Computed values

Calculations on a (11-20)-oriented surface of trigonal Cd2AsBr [P3m1] (t_film = 6.7 Å) with DFT-PBEsol (remark: doubtful: it includes the strain energy of another functional's geometry) yield a γ_surf of 0.3 J/m².